{"compound": "Al₂Rh₂Ru₂TiZr", "space_group": "R3m, no. 160", "system": "temperature: 300", "method": "r2SCAN", "remark": "without scattering by electrons", "highest principal lattice thermal conductivity (LTC) at 300 K from an r2SCAN phonon BTE calculation [W/(m K)]": 20.49, "isotopically pure average lattice thermal conductivity at 300 K (r2SCAN, BTE) [W/(m K)]": 21.90, "a-axis lattice thermal conductivity at 300 K (r2SCAN, phonon BTE) [W/(m K)]": 20.49, "b-axis lattice thermal conductivity at 300 K from the Boltzmann transport equation with r2SCAN [W/(m K)]": 20.49, "lattice contribution to the c-axis thermal conductivity at 300 K from Boltzmann transport theory at the r2SCAN level [W/(m K)]": 20.38}